When the neutral C_i defect in smithsonite (zinc carbonate) (40-atom supercell, referenced to the pure elements) is calculated with MACE-MPA-0+D3(BJ) (machine-learned potential), the formation energy is 4.43 eV. When a (010) slab of petříčekite (copper diselenide) (film thickness 12.2 Å) is calculated with PBE, the work function is 4.96 eV. When a (100) slab of ordered In0.5Al0.5P (P-4m2) (film thickness 14.0 Å) is calculated with r2SCAN, the EA is 4.25 eV. We ran PBEsol on LuGaO3 (R3c) (remark: doubtful) and found that its harmonic mean of the directional hole effective masses is 7.274 m_e. We ran PET-OMAD-S+D3(BJ) (machine-learned potential) on Ge2Si (Pmn21) and found that its atomic volume is 21.1 Å³/atom. We ran LDA on GeSc2S4 (I-4m2) and found that its mass density is 3.571 g/cc, its mean nearest-neighbour distance is 2.514 Å, its a is 5.140 Å, its lattice parameter c is 10.24 Å and its average distance between S and its 4 nearest neighbours is 2.561 Å. We ran PBE on O substituting for N (site 3 of 8) in ZrSi2N4 (Pm) (12.5% O) and found that its a is 7.868 Å, its b-axis lattice constant is 3.030 Å, its lattice parameter c is 7.844 Å, its average distance from the dopant site to its nearest neighbor is 1.630 Å and its ΔV_atom/V_atom is -1.023 %. When a (111) slab of K2PdCl6 (potassium hexachloropalladate(IV)) (Fm-3m) (film thickness 5.7 Å) is calculated with HSE06@PBE, the VBM depth below vacuum is 7.89 eV.